First-principles data

* Li4SrSi2S2 [P-3m1]: r2SCAN meta-GGA formation energy from the elements -1.08 eV per atom
* Ge30Sb7 [No. 10]: r²SCAN+rVV10 formation energy from the elements 0.06 eV per atom